compound	symmetry	case	functional	remark	result
clean (110) facet of W	-	reaction Mo(NtBu)2(NMe2)2 → Mo(NtBu)2(NMe2)* + NMe2* (Mo(NtBu)2(NMe2)2 = bis(tert-butylimido)bis(dimethylamido)molybdenum) at a full inhibitor layer of aniline (bound by aniline → C6H6N* + ½ H2; 2.0 per nm²), 1.48 nm² supercell	rev-vdW-DF2//r2SCAN+rVV10	not checked against measurements	E(adsorbed products) − E(separated reactants) 0.05 eV
monoclinic HfO2	P21/c	As on Hf's site, charge 0, spin 1/2, about C1 symmetry, nucleus: As with 3 O at 1.79 to 1.81 Å, part of the defect and with the most spin	PBEsol on HSE06 geometries	this charge is never the stable one; the isotropic part lacks core polarization; in a test radical the isotropic part was over 25% off the all-electron value	⁷⁵As isotropic hyperfine coupling constant a_iso 4398 MHz; b(⁷⁵As) (anisotropic hf term, A∥ = a + 2b) 66.4 MHz
anatase-type TiO2 with Hf occupying 4 of the Ti sites in 8 formula units	-	SQS, no configurational averaging, zero stress, space group: P21, axes: ideal anatase cell, a ≤ b	PBEsol on r2SCAN+rVV10 geometries	not checked against measurements	mean Z*_aa(Hf) 5.55 e; mean Hf BEC along b 5.55 e; site-averaged BEC of Hf along c 5.39 e; mean Z*_aa(Ti) 6.07 e; mean Ti BEC along b 6.07 e; site-averaged BEC of Ti along c 5.06 e
surface reaction NHN_ads → NH_ads + N_ads on single-crystal Mo(321)	-	-	harmonic transition-state theory on RPBE//rev-vdW-DF2	-	log10(k_1/s⁻¹), forward step, T = 200 °C 11.9; log10(k_1/s⁻¹), forward step, T = 300 °C 12.1; log10(k_1/s⁻¹), forward step, T = 400 °C 12.3; log10 k_b (s⁻¹ per site, unit coverages) at 300 °C -8.2
InGaZnO4 in the amorphous phase	-	In atom (bonded to 6 O; 3.33 Å from the defect) at interstitial H (charge -1; as a hydroxyl; nearest metals Zn at 2.4 Å, Ga at 2.4 Å, Zn at 2.7 Å, In at 3.1 Å and In at 3.3 Å)	r²SCAN	not checked against measurements; a learned potential made the glass; metals trap two of the electrons, and in HSE06 such forms are almost never as stable as charge +1; includes a lasting rearrangement of the glass; without the cell's charged background, about 0.2 eV higher per unit of positive charge; with the core hole its sign may differ	In 1s XPS binding energy shift (initial-state approximation) referenced to the mean of all In sites in the defect-free film -0.14 eV; initial-state chemical shift of the In 1s XPS binding energy from the same atom's defect-free value -0.12 eV
the reaction Ti(N(CH3)2)3Cp(g) + 1/2 [AlI3]2(g) + 7/2 H2(g) → TiAl(s) + CpH(g) + 3 HN(CH3)2(g) + 3 HI(g)	-	-	rev-vdW-DF2	this method missed its lab check, putting depositions too far uphill	ΔE_rxn (electronic) 4.70 eV; ΔG_rxn (200 °C, each gas at 1 bar) 3.15 eV; ΔG_rxn (300 °C, each gas at 1 bar) 2.78 eV; ΔG_rxn (400 °C, each gas at 1 bar) 2.44 eV
gaseous La(vinyl)Cl2	-	name: dichloro(vinyl)lanthanum	ωB97M-V//ωB97X-D3(BJ)	-	La 5d contribution to the orbital occupied by the extra electron at the optimized anion geometry 46 %; La 6s contribution to the orbital occupied by the extra electron at the optimized anion geometry 38 %; fraction of the excess-electron orbital not spanned by the occupied free-atom shells at the anion equilibrium geometry 14 %; root-mean-square radius of the excess electron's orbital at the optimized anion geometry 2.5 Å
antipolar orthorhombic (Pbca) ZrO2 with Si on 12.5% of the cation sites, with the dopants filling adjacent cation planes in turn, normal to the polar phase's a axis	-	Zr28Si4O64 supercell, cell shape and volume relaxed to zero stress	HSE06 on r2SCAN+rVV10 geometries	not checked against measurements	total energy relative to the ferroelectric orthorhombic phase (Pca21) 54.2 meV per formula unit
(101) surface of α-cristobalite SiO2 with a single-silanol density of 4.9 nm⁻²	-	Hf atom (in C2H8HfInO3; bonded to 3 O, and to 2 O of the surface) of the adsorbed product of the step Hf-O-H* + InMe3 → Hf-O-InMe2* + CH4 (earlier: HfCl4 binds at O-H and loses Cl as HCl, then H2O replaces the grafted group's Cl with OH, releasing HCl (three times)), at a coverage of 0.61/nm²	PBEsol ΔSCF on r2SCAN+rVV10 geometries	its lab check passed, but had no case like this; its calibration, in a metal, may not carry over; the product may have lower forms; less sure for a transition metal in a compound	BE(Hf 4f7/2) relative to E_vac of the surface prior to adsorption (single-line experimental calibration) 22.12 eV
purple plague (AuAl2)	-	(001) surface orientation, [110] transport direction, no grain boundaries, purely diffuse surface scattering	r2SCAN + a Boltzmann size-effect model	not checked against measurements; its bulk resistivity comes from a calculation that missed its lab check	electrical resistivity as a 5 nm thin film at 295 K 15.1 uOhm cm; electrical resistivity as a 10 nm thin film at 295 K 11.1 uOhm cm; electrical resistivity as a 20 nm thin film at 295 K 8.63 uOhm cm
the reaction AlH(CH3)* → Al(CH3)* + H* on Al-terminated θ-CuAl2(001)	-	-	RPBE//rev-vdW-DF2	the surface itself rearranges	activation energy from the adsorbed reactant 0.44 eV
α-Al2O3	R-3c, rhombohedral	carbon substitutional on oxygen, 0 charge state, S = 1, near-C2 symmetry	PBEsol on HSE06 geometries	-	sum of Al atomic spin populations 0.21 electrons; sum of C atomic spin populations 1.35 electrons; sum of O atomic spin populations 0.44 electrons
a-InGaZnO (In:Ga:Zn = 10:1:1)	-	In atom (bonded to 4 O at 2.05 to 2.15 Å), quenched structure 3, no defects	r²SCAN	such values missed their lab check, which had only other elements; a learned potential made the glass	C_Q (e²qQ/h) of ¹¹⁵In 192 MHz; η (EFG) 0.14
AlN(0001) with every outermost Al atom capped, 75% by NH2 and 25% by NH3	-	bis(dimethylamino)dimethylsilane adsorbed, 1.00 nm² supercell	transition-state theory on ωB97M-V//r2SCAN+rVV10	not checked against measurements; the polar slab has an unscreened field	Arrhenius desorption activation energy of the intact molecule at 250 °C 0.57 eV; log10 of the rate coefficient for molecular desorption in s⁻¹ at 150 °C 10.9; log10 of the rate coefficient for molecular desorption in s⁻¹ at 250 °C 12.2; log10 of the rate coefficient for molecular desorption in s⁻¹ at 350 °C 13.1
a-InGaZnO (In:Ga:Zn = 1:2:1)	-	O atom (bonded to 1 In and 2 Ga; 3.03 Å from the defect) at an O vacancy holding one H (charge -1; as H on metal; the missing O was bonded to 1 In, 2 Ga and 1 Zn; nearest metals Zn at 1.8 Å, In at 2.2 Å, Ga at 2.4 Å, Ga at 3.1 Å and Zn at 3.4 Å)	HSE06 on r2SCAN geometries	such values missed their lab check; a learned potential made the glass; it may ionize in a larger cell; metals trap two of the electrons, and in HSE06 such forms are almost never as stable as charge +1	C_Q(¹⁷O) 6.07 MHz
clean TiN(100)	-	C atom (in C3H5O2; bonded to 2 H and 2 C) of reacted EtCOOH (split into C3H5O2 (on Ti) and H (on Ti)), at a coverage of 0.86/nm²	RPBE ΔSCF on r2SCAN+rVV10 geometries	its lab check passed, but had no case like this; other products may be lower; the hole is probably overscreened in this small cell; a charge-transfer final state, so the main line may lie higher	C 1s BE (vs. E_F, one-point calibration to experiment) 286.13 eV
perovskite SrTiO3 with 1 Nb for Ti and 1 N for O in 4 formula units	-	lowest arrangement found, stress-free, space group P4, pseudocubic axes a ≤ b ≤ c	LDA	the same calculation in r2SCAN+rVV10 missed its lab check; functionals disagree on whether it's polar; the cell is polar, so this may be a frozen ferroelectric's response; omits the quantum motion that keeps real SrTiO3 non-polar	frequency of the soft mode polarized along a 61 cm^-1; frequency of the soft mode polarized along b 61 cm^-1; soft-mode frequency (E ∥ c) 161 cm^-1; ratio of the soft-mode dielectric strength to the ionic permittivity along a 0.51; soft-mode share of the b-axis lattice permittivity 0.51; fractional soft-mode contribution to ε_ion along c 0.31
reaction RhCl3* → RhCl2* + Cl* on Si-terminated MnP-type RhSi(011) (axes b < a < c) precovered with 3.8 N(CH3)2 per nm²	-	surface cell area 1.58 nm²	harmonic transition-state theory on RPBE//rev-vdW-DF2	the layer rearranges into a higher form than its reference, and a lower one may exist; an adsorbed state may be short-lived; it may split as it lands; may be too fast, as any rise to the separated fragments isn't counted	log10(k_1/s⁻¹), forward step, T = 200 °C 8.9; log10(k_1/s⁻¹), forward step, T = 300 °C 9.6; log10(k_1/s⁻¹), forward step, T = 400 °C 10.0
rutile TiO2 with 2 Sc_Ti and 1 V_O per 8-f.u. cell	-	lowest arrangement found, (110) film clamped to the lattice of IrO2, space group Imm2, the ideal rutile cell's axes a ≤ b, single domain at 0 K and fixed strain	PBEsol	the same calculation in r2SCAN+rVV10 missed its lab check; for one orientation of the dopants; undoped rutile TiO2 comes out much too soft	smallest principal value of the zero-frequency dielectric tensor 19.1; intermediate principal static relative permittivity 41.9; ε_static (largest eigenvalue) 61.3
gas-phase dissociative ionization e⁻ + CuMe → Cu + CH3⁺ + 2 e⁻	-	-	PBE0-D3(BJ)//ωB97X-D3(BJ)	not checked against measurements	E_th (thermochemical, 0 K) 12.29 eV
dissociative electron attachment to gas-phase TaF3Cl2 yielding TaF2Cl2⁻ + F	-	-	CCSD(T)//ωB97X-D3(BJ)	not checked against measurements	E_th (thermochemical, 0 K) 3.63 eV
dissociative attachment process e + IrS3 → S⁻ + IrS2 in the gas phase	-	-	PBE0-D3(BJ)//ωB97X-D3(BJ)	not checked against measurements	E_th (thermochemical, 0 K) 1.85 eV
Ir(cyclo[C(CH2)CHCHCHCH])(cod) adsorbed on Ir(111)	-	cod: 1,5-cyclooctadiene	r2SCAN+rVV10//rev-vdW-DF2	the same calculation in rev-vdW-DF2 missed its lab check	reaction energy of formation from solid iridium, gaseous CH4 and gaseous H2 12.35 eV
gas-phase reaction TaEt5 → TaHEt4 + C2H4	-	-	ωB97M-V//PBE0-D3(BJ)	not checked against measurements	ΔH(298 K) of reaction 103.8 kJ mol⁻¹; Gibbs energy change on reaction at 298 K and 1 bar 55 kJ mol⁻¹; Gibbs energy change on reaction at 500 K and 1 bar 22 kJ mol⁻¹; Gibbs energy change on reaction at 700 K and 1 bar -9 kJ mol⁻¹